compound	space group	case	theory	remark	result
Sc2InN3	P-3m1	-2% uniaxial strain along [0001]	PBE	doubtful	direction-averaged hole mass mh (harmonic mean) 0.557 m0
Cd2Zn3S4Se	R3m	-3.6% biaxial strain in the (0001) plane, other dimensions held	PBE	-	direction-averaged hole mass mh (harmonic mean) 0.349 m0; strain energy 26.52 meV per atom; average in-plane stress (tensile positive) -5.452 GPa